Simulation summary

- Ni5SnAs2(001) slab [Immm, No. 71], 11.1 Å film: PBEsol electron work function 4.97 eV
- ordered Mg0.5Zn0.5Ga2Se3Te [C2, No. 5]: HSE06 formation energy per atom -0.74 eV per atom
- Ti2PdSi2(100) slab [P4/mbm, No. 127], 6.2 Å film: optB86b-vdW average DOS within approximately ±0.2 eV of the Fermi level 0.816 states/eV per atom
- GaAl2Sb3(010) slab [Cc, No. 9], 6.5 Å film: r²SCAN CBM depth below vacuum 4.79 eV